PBEsol+DMFT gives Mn6FeInO2 (space group Fm-3m) a largest long-lived d-shell local moment in the paramagnetic state of 3.678 μB and a maximum short-time (τ = 0) d-shell moment of 3.813 μB.

PBEsol+DMFT gives L12 PtNi3 (space group Pm-3m) a largest long-lived d-shell local moment in the paramagnetic state of 0.329 μB, a maximum short-time (τ = 0) d-shell moment of 1.057 μB and a ratio of the quasiparticle effective mass to the band mass of 2.014.

PBEsol+DMFT gives tetragonal Ta₇Mo (space group P4/mmm, tetragonal) a largest long-lived d-shell local moment in the paramagnetic state of 0.054 μB, a maximum short-time (τ = 0) d-shell moment of 1.742 μB and a ratio of the quasiparticle effective mass to the band mass of 1.012.

PBEsol+DMFT predicts that orthorhombic Mn₂Li₅Ga (space group Pbam, orthorhombic) (remark: doubtful: the cells may differ in a second way, such as a distortion that only some of them made, so their differences needn't come from the stated change) has a largest long-lived d-shell local moment in the paramagnetic state of 3.593 μB and a maximum short-time (τ = 0) d-shell moment of 3.695 μB.

PBEsol+DMFT predicts that MnFePd2 (space group I4/mmm) (remark: not the ground state) has a largest long-lived d-shell local moment in the paramagnetic state of 4.004 μB and a maximum short-time (τ = 0) d-shell moment of 4.087 μB.

PBEsol+DMFT gives rhombohedral Ca₃FeRuO₈ (space group R3m, rhombohedral) a largest long-lived d-shell local moment in the paramagnetic state of 3.674 μB and a maximum short-time (τ = 0) d-shell moment of 3.843 μB.

PBEsol+DMFT predicts that B2 CoFe (space group Pm-3m) (+1.6% uniaxial strain along [001]) has a largest long-lived d-shell local moment in the paramagnetic state of 2.287 μB and a maximum short-time (τ = 0) d-shell moment of 2.601 μB.

PBEsol+DMFT predicts that cubic CrMn₂Ni (space group Fm-3m, cubic) has a largest long-lived d-shell local moment in the paramagnetic state of 3.274 μB and a maximum short-time (τ = 0) d-shell moment of 3.503 μB.

PBEsol+DMFT gives cubic Cr₂Ir (space group Fd-3m, cubic) a largest long-lived d-shell local moment in the paramagnetic state of 0.117 μB, a maximum short-time (τ = 0) d-shell moment of 1.901 μB and a ratio of the quasiparticle effective mass to the band mass of 1.177.

PBEsol+DMFT gives 2H-MoTe2 (space group P63/mmc) a largest long-lived d-shell local moment in the paramagnetic state of 0.034 μB and a maximum short-time (τ = 0) d-shell moment of 1.784 μB.

PBEsol+DMFT gives orthorhombic ScPd (space group Cmmm, orthorhombic) (remark: doubtful: differences from other cells or methods may come from unequal k-meshes, smearings or other settings) a largest long-lived d-shell local moment in the paramagnetic state of 0.000 μB, a maximum short-time (τ = 0) d-shell moment of 0.739 μB and a ratio of the quasiparticle effective mass to the band mass of 1.007.

PBEsol+DMFT gives triclinic MnPd₄Cu (space group P-1, triclinic) a largest long-lived d-shell local moment in the paramagnetic state of 4.002 μB and a maximum short-time (τ = 0) d-shell moment of 4.089 μB.

PBEsol+DMFT predicts that orthorhombic Ba₃Co (space group Cmmm, orthorhombic) has a largest long-lived d-shell local moment in the paramagnetic state of 0.585 μB, a maximum short-time (τ = 0) d-shell moment of 1.250 μB and a ratio of the quasiparticle effective mass to the band mass of 1.716.

PBEsol+DMFT predicts that Heusler TiNi2Ga (space group Fm-3m) has a largest long-lived d-shell local moment in the paramagnetic state of 0.103 μB, a maximum short-time (τ = 0) d-shell moment of 1.600 μB and a ratio of the quasiparticle effective mass to the band mass of 1.302.

PBEsol+DMFT predicts that rhombohedral HfZrVSe₆ (space group R3, rhombohedral) has a largest long-lived d-shell local moment in the paramagnetic state of 1.368 μB, a maximum short-time (τ = 0) d-shell moment of 2.103 μB and a ratio of the quasiparticle effective mass to the band mass of 2.197.

PBEsol+DMFT predicts that tetragonal Co₂Ag₃Al₃ (space group P4/mmm, tetragonal) (at 7.5 GPa) has a largest long-lived d-shell local moment in the paramagnetic state of 0.331 μB, a maximum short-time (τ = 0) d-shell moment of 1.357 μB and a ratio of the quasiparticle effective mass to the band mass of 1.597.

PBEsol+DMFT gives orthorhombic MnCo₂PdNi₄ (space group Pmmm, orthorhombic) a largest long-lived d-shell local moment in the paramagnetic state of 3.212 μB and a maximum short-time (τ = 0) d-shell moment of 3.463 μB.

PBEsol+DMFT gives cubic MoC (molybdenum monocarbide) (space group F-43m, cubic) a largest long-lived d-shell local moment in the paramagnetic state of 0.177 μB, a maximum short-time (τ = 0) d-shell moment of 1.754 μB and a ratio of the quasiparticle effective mass to the band mass of 1.204.

PBEsol+DMFT predicts that rhombohedral Nb₂CSe₂ (space group R-3m, rhombohedral) (-2% biaxial strain in the (0001) plane) has a largest long-lived d-shell local moment in the paramagnetic state of 0.000 μB, a maximum short-time (τ = 0) d-shell moment of 1.669 μB and a ratio of the quasiparticle effective mass to the band mass of 1.053.

PBEsol+DMFT predicts that cubic Co₂₁Ga₂B₆ (space group Fm-3m, cubic) has a largest long-lived d-shell local moment in the paramagnetic state of 0.634 μB, a maximum short-time (τ = 0) d-shell moment of 1.612 μB and a ratio of the quasiparticle effective mass to the band mass of 1.774.

PBEsol+DMFT predicts that tetragonal TaMo₂B₂ (space group P4/mbm, tetragonal) has a largest long-lived d-shell local moment in the paramagnetic state of 0.000 μB, a maximum short-time (τ = 0) d-shell moment of 1.707 μB and a ratio of the quasiparticle effective mass to the band mass of 1.054.

PBEsol+DMFT predicts that tetragonal Nb₅Si₃ (pentaniobium trisilicide) (space group I4/mcm, tetragonal) has a largest long-lived d-shell local moment in the paramagnetic state of 0.078 μB, a maximum short-time (τ = 0) d-shell moment of 1.722 μB and a ratio of the quasiparticle effective mass to the band mass of 1.095.

PBEsol+DMFT predicts that Fe5RhPd2 (space group I4/mmm) has a largest long-lived d-shell local moment in the paramagnetic state of 2.378 μB and a maximum short-time (τ = 0) d-shell moment of 2.689 μB.

PBEsol+DMFT predicts that monoclinic ZrMoSn₂S₈ (space group C2/m, monoclinic) (-2.4% uniaxial strain along [100]) has a largest long-lived d-shell local moment in the paramagnetic state of 1.087 μB and a maximum short-time (τ = 0) d-shell moment of 2.013 μB.

PBEsol+DMFT predicts that D019 Fe3Ga (space group P63/mmc) (-3% biaxial strain in the (0001) plane) has a largest long-lived d-shell local moment in the paramagnetic state of 1.311 μB, a maximum short-time (τ = 0) d-shell moment of 2.107 μB and a ratio of the quasiparticle effective mass to the band mass of 3.356.

PBEsol+DMFT predicts that cubic Cr₄N (space group Pm-3m, cubic) has a largest long-lived d-shell local moment in the paramagnetic state of 1.179 μB, a maximum short-time (τ = 0) d-shell moment of 2.522 μB and a ratio of the quasiparticle effective mass to the band mass of 1.733.

PBEsol+DMFT gives ZrTi7Au2Ag2 (space group I4mm) (+2.25% biaxial strain in the (001) plane) a largest long-lived d-shell local moment in the paramagnetic state of 0.095 μB, a maximum short-time (τ = 0) d-shell moment of 1.679 μB and a ratio of the quasiparticle effective mass to the band mass of 1.138.

PBEsol+DMFT predicts that tetragonal CoPt₂Zn (space group P4mm, tetragonal) has a largest long-lived d-shell local moment in the paramagnetic state of 1.229 μB, a maximum short-time (τ = 0) d-shell moment of 1.692 μB and a ratio of the quasiparticle effective mass to the band mass of 3.158.

PBEsol+DMFT gives rhombohedral Rh₃Te₂ (space group R32, rhombohedral) a largest long-lived d-shell local moment in the paramagnetic state of 0.064 μB, a maximum short-time (τ = 0) d-shell moment of 1.169 μB and a ratio of the quasiparticle effective mass to the band mass of 1.134.

PBEsol+DMFT gives triclinic Ca₄TiN₄ (space group P-1, triclinic) a largest long-lived d-shell local moment in the paramagnetic state of 0.044 μB and a maximum short-time (τ = 0) d-shell moment of 1.397 μB.

PBEsol+DMFT gives orthorhombic W₅Co (space group Cmmm, orthorhombic) (-0.75% uniaxial strain along [100]) a largest long-lived d-shell local moment in the paramagnetic state of 1.015 μB, a maximum short-time (τ = 0) d-shell moment of 1.658 μB and a ratio of the quasiparticle effective mass to the band mass of 2.083.

PBEsol+DMFT predicts that orthorhombic PdPt (space group Amm2, orthorhombic) (on the lattice of NiPt) has a largest long-lived d-shell local moment in the paramagnetic state of 0.073 μB, a maximum short-time (τ = 0) d-shell moment of 0.771 μB and a ratio of the quasiparticle effective mass to the band mass of 1.056.